First-principles data

transition-state theory on optB88-vdW//r²SCAN+rVV10 gives bis(cyclopentadienyl)ruthenium adsorbed on α-cristobalite SiO2(101) with 4.9 single silanols per nm² (1.63 nm² cell) (remark: not checked against measurements) an Arrhenius parameter E<sub>a</sub> of molecular desorption at 250 °C of 0.80 eV, a 150 °C rate constant for desorption as the intact molecule, as log10(k/s⁻¹) of 6.9, a 250 °C rate constant for desorption as the intact molecule, as log10(k/s⁻¹) of 8.8, a 350 °C rate constant for desorption as the intact molecule, as log10(k/s⁻¹) of 10.0 and a 450 °C rate constant for desorption as the intact molecule, as log10(k/s⁻¹) of 10.9.
ωB97M-V//r²SCAN+rVV10 gives an inhibitor layer of 1-octanethiol (bound by OctSH + OH* → C8H17S* + H2O) on amorphous HfO2 with 6.7 OH per nm² (1.19 nm² cell) (remark: r2SCAN+rVV10 missed its lab check on layers' densities and losses; one patch of a glass that a learned potential made; the full layer is unfavourable at 200 °C and 100 Pa) a number of molecules per unit area at saturation (until sites run out or further molecules gain over 0.7 eV less than the first) of 4.2 molecules per nm².
rev-vdW-DF2//r²SCAN+rVV10 gives RuO4 adsorbed on Si<sub>0.5</sub>Ge<sub>0.5</sub>(100) surface with each dimer's Si bearing OH and its Ge bearing H, on alternate sides of the dimer row (lateral cell area: 1.22 nm²) (remark: not checked against measurements; a lower, reacted state exists; an electron probably moves on adsorption; one random arrangement of the alloy) a molecular E<sub>ads</sub>, negative for exothermic adsorption of -0.75 eV.
transition-state theory on r²SCAN+rVV10 predicts that the reaction HfCl4 → HfCl3* + Cl* at a full inhibitor layer of trimethoxy(propyl)silane (bound by Si(nPr)(OMe)3 → SiC6H15O3* + ½ H2; 1.8 per nm²) on bare (111) face of platinum (supercell area 1.67 nm², p<sub>gas</sub> = 10 Pa) (remark: not checked against measurements; from a constrained structure, not a true saddle; the product can fall back, so it assumes a further step that takes 1 s; the top may be a constrained point on the way into the layer; with estimated vibrations) has a log10 of the site-normalized net reaction rate in s⁻¹ at 150 °C, with competing channels neglected of -0.2 and a log10 of the site-normalized net reaction rate in s⁻¹ at 250 °C, with competing channels neglected of -0.5.
transition-state theory on r²SCAN+rVV10 predicts that dicobalt hexacarbonyl tert-butylacetylene adsorbed on a full inhibitor layer of aniline (bound by aniline → C6H6N* + ½ H2; 5.4 per nm²) on bare (111) face of copper (supercell area 1.48 nm², p<sub>gas</sub> = 10 Pa) (remark: not checked against measurements; with estimated vibrations) has a base-10 logarithm of the equilibrium fractional coverage of the intact adsorbate at 250 °C, without reactions of -9.5.
rev-vdW-DF2//r²SCAN+rVV10 gives the reaction Zr(NMe2)4 → Zr(NMe2)3* + NMe2* (Zr(NMe2)4 = tetrakis(dimethylamido)zirconium) at a full inhibitor layer of acetylacetone (enol) (bound by Hacac + OH* → C5H7O2* + H2O; 3.0 per nm²) on hydroxylated monoclinic ZrO<sub>2</sub> (-111) surface with a bridging OH density of 4.5 nm⁻² (lateral cell area: 1.33 nm²) (remark: not checked against measurements; from a constrained structure, not a true saddle) an apparent activation energy relative to the separated reactants of 3.55 eV, an activation barrier from the adsorbed state of 4.11 eV and an E<sub>TS</sub>(inhibited) − E<sub>TS</sub>(uninhibited), each at its best site of 4.60 eV.
r²SCAN+rVV10 predicts that the reaction [C4H9S]* + MoO2(acac)2 → acac* + [C4H9S]MoO2(acac) (MoO2(acac)2 = bis(acetylacetonato)dioxomolybdenum) at a full inhibitor layer of butanethiol (bound by BuSH → C4H9S* + ½ H2; 5.6 per nm²), less one molecule per cell, on clean TiN(100) (lateral cell area: 1.78 nm²) (remark: not checked against measurements; other bonds change too; the reference layer relaxed to a lower form) has an E(separated products) − E(separated reactants) of 0.78 eV.
rev-vdW-DF2//r²SCAN+rVV10 predicts that the reaction O-H* + Ru(tmm)(CO)3 → O-Ru(CO)3(tmm·H)* (Ru(tmm)(CO)3 = tricarbonyl(trimethylenemethane)ruthenium) at a full inhibitor layer of ethanol (bound by EtOH + OH* → C2H5O* + H2O; 3.4 per nm²), less one molecule per cell, on a-MoO<sub>3</sub> with 4.1 OH/nm² (Mo native oxide model) (lateral cell area: 1.46 nm²) (remark: not checked against measurements; a higher saddle may lie on the way; a structure isn't fully relaxed; from a constrained structure, not a true saddle; one patch of a glass that a learned potential made) has an apparent activation energy relative to the separated reactants of 0.13 eV, an activation barrier from the adsorbed state of 0.69 eV and an E<sub>TS</sub>(inhibited) − E<sub>TS</sub>(uninhibited), each at its best site of -0.05 eV.